First-principles data

Compound & Symmetry & Case & Theory & Remark & Result \\
\hline
Cu4 O7 P1 Sc4 & Cm & near configuration & r2SCAN+rVV10 & - & total spin magnetic moment of the cell 1.959 μB; maximum spin magnetic moment on a single atom 0.199 μB \\
Sn2 Ti1 & Fddd & neutral tin vacancy defect (4-fold site), cell size N_atoms = 36 & r2SCAN+SOC & - & electronic DOS in a window of about ±0.4 eV centered on the Fermi energy 0.699 states/eV per atom \\
Ba5 In1 Pt2 & Fmmm & zinc at the indium position, sublattice concentration 1/4 & r²SCAN & - & substitution energy E_sub 1.10 eV \\
Pt1 Sc6 Se5 & C2/m & (010) surface plane, thickness t = 5.7 Å & r²SCAN & - & EA 2.95 eV \\
Ba2 Na2 O2 S4 U1 & P-1 & cadmium at the sodium position, dopant: Cd, 16.7% & r2SCANh & - & calculated occupied-unoccupied gap 1.073 eV; total spin magnetic moment of the cell 1 μB; maximum spin magnetic moment on a single atom 1.082 μB \\
S3 Sn1 Sr2 & C2/c & (001) surface plane, thickness t = 7.9 Å & r²SCAN & - & E_vac − E_VBM 3.83 eV \\
Al1 La1 O6 Pt1 & P312 & neutral oxygen vacancy defect, cell size N_atoms = 27 & r²SCAN & - & electronic DOS in a window of about ±0.4 eV centered on the Fermi energy 0.581 states/eV per atom \\
Hf4Ta4Mn7Ru & P-43m & - & GGA-PBEsol & - & enthalpy of formation -0.26 eV atom⁻¹ \\
Al1 B2 & P6/mmm & - & WC & - & electronic DOS in a window of about ±0.4 eV centered on the Fermi energy 0.124 states/eV per atom \\
Au1 Ca2 Sr2 & C2/m & potassium at the strontium position, sublattice concentration 1/12 & HSE & doubtful: the cells may differ in a second way, such as a distortion that only some of them made, so their differences needn't come from the stated change & substitution energy E_sub 0.47 eV \\
Ir1 Sb2 Sc6 & P-62m & (10-10) surface plane, thickness t = 13.2 Å & HSE & - & electronic DOS in a window of about ±0.2 eV centered on the Fermi energy 0.746 states/eV per atom \\
Hg3ZnSTe3 & R3m & In substituting for Zn, 1 in 4 & HSE & doubtful: it includes the strain energy of another functional's geometry & substitution energy E_sub 0.81 eV \\